(In2O3)0.333(SiO2)0.4(WO3)0.267 glass; r²SCAN+rVV10 (remark: a learned potential made the glass); density (d): 5.523 g/cm3; Young's modulus: 70.2 GPa; average cation coordination number: 5.05; mean bond distance: 1.965 angstrom; energy of formation: -2.25 eV/atom
amorphous Ti75La19Ta6 oxide; r²SCAN+rVV10 (remark: a learned potential made the glass); density (d): 4.809 g/cm3; Young's modulus: 116 GPa; average cation coordination number: 6.13; mean bond distance: 2.100 angstrom; energy of formation: -3.41 eV/atom
glassy Ti55Ta35Co10 (at.%); r2SCAN meta-GGA (remark: a learned potential made the glass); density (d): 9.386 g/cm3; average coordination number: 12.5; mean bond distance: 2.889 angstrom; energy of formation: 0.0849 eV/atom
(In2O3)0.524(SnO2)0.387(Ga2O3)0.089 glass; r²SCAN+rVV10 (remark: a learned potential made the glass); density (d): 6.651 g/cm3; Young's modulus: 107 GPa; average cation coordination number: 5.54; mean bond distance: 2.108 angstrom; energy of formation: -1.80 eV/atom
glassy Cu64Zr36 (at.%); r2SCAN meta-GGA (remark: a learned potential made the glass); density (d): 7.772 g/cm3; average coordination number: 12.0; mean bond distance: 2.793 angstrom; energy of formation: -0.0707 eV/atom
Zr67N33 glass (at.%); r2SCAN meta-GGA (remark: a learned potential made the glass); density (d): 6.498 g/cm3; average coordination number: 10.5; mean bond distance: 2.874 angstrom; energy of formation: -1.06 eV/atom
glassy Fe77Si9B14 (at.%); r2SCAN meta-GGA (remark: a learned potential made the glass); density (d): 7.120 g/cm3; average coordination number: 12.2; mean bond distance: 2.501 angstrom; energy of formation: -0.0129 eV/atom
Ge9Sb23Te63Se5 glass (at.%); r²SCAN+rVV10 (remark: a learned potential made the glass); density (d): 5.699 g/cm3; Young's modulus: 20.9 GPa; average coordination number: 2.61; mean bond distance: 2.813 angstrom; energy of formation: 0.0165 eV/atom
(Ta2O5)0.818(PbO)0.182 glass; r²SCAN+rVV10 (remark: a learned potential made the glass); density (d): 7.523 g/cm3; Young's modulus: 77.2 GPa; average cation coordination number: 5.61; mean bond distance: 2.021 angstrom; energy of formation: -2.92 eV/atom
(GeO2)0.72(TiO2)0.12(HfO2)0.1(TeO2)0.06 glass; r²SCAN+rVV10 (remark: a learned potential made the glass); density (d): 4.414 g/cm3; Young's modulus: 58.8 GPa; average cation coordination number: 4.37; mean bond distance: 1.821 angstrom; energy of formation: -2.06 eV/atom
amorphous As43Sb18Se39; r²SCAN+rVV10 (remark: a learned potential made the glass); density (d): 4.941 g/cm3; Young's modulus: 20.3 GPa; average coordination number: 2.66; mean bond distance: 2.546 angstrom; energy of formation: -0.0260 eV/atom
(In2O3)0.617(Al2O3)0.15(Ga2O3)0.103(SnO2)0.131 glass; r²SCAN+rVV10 (remark: a learned potential made the glass); density (d): 6.092 g/cm3; Young's modulus: 106 GPa; average cation coordination number: 5.27; mean bond distance: 2.070 angstrom; energy of formation: -2.01 eV/atom
W72P5N23 glass (at.%); r2SCAN meta-GGA (remark: a learned potential made the glass); density (d): 16.09 g/cm3; average coordination number: 10.3; mean bond distance: 2.704 angstrom; energy of formation: 0.126 eV/atom
amorphous As24Sb24Te29Se23; r²SCAN+rVV10 (remark: a learned potential made the glass); density (d): 5.377 g/cm3; Young's modulus: 19.9 GPa; average coordination number: 2.57; mean bond distance: 2.676 angstrom; energy of formation: -0.0128 eV/atom
Ga7Sb18Se75 glass (at.%); r²SCAN+rVV10 (remark: a learned potential made the glass); density (d): 4.748 g/cm3; Young's modulus: 16.5 GPa; mean bond distance: 2.513 angstrom; energy of formation: -0.143 eV/atom
(SnO2)0.651(Ga2O3)0.11(ZnO)0.186(In2O3)0.052 glass; r²SCAN+rVV10 (remark: a learned potential made the glass); density (d): 6.287 g/cm3; Young's modulus: 122 GPa; average cation coordination number: 5.38; mean bond distance: 2.037 angstrom; energy of formation: -1.78 eV/atom